| Compound | Space group | Method | Result |
|---|---|---|---|
| monoclinic K₃SnAs₃ | No. 8 | r²SCAN+rVV10 | ρ × λ (worst axis) 311 ×10⁻¹⁶ Ω m² |
| tetragonal LaTi₂Pt₂ | No. 139 | r²SCAN | ρ × λ (worst axis) 14.7 ×10⁻¹⁶ Ω m² |
| hexagonal MgAu₆Zn₆ | No. 191 | r²SCAN | ρ × λ (worst axis) 14.0 ×10⁻¹⁶ Ω m² |
| tetragonal CrPd₅Au₂ | No. 139 | r²SCAN | ρ × λ (worst axis) 10.7 ×10⁻¹⁶ Ω m²; transport spin polarization 8 % |